DFT results

monoclinic Bi1 La1 Na2 S3 Se1 in Pm / HSE06 (remark: doubtful: it includes the strain energy of another functional's geometry) / ΔE_mix vs. P2/m Na2LaBiS4 and P2/m Na2LaBiSe4: 10.29 meV/atom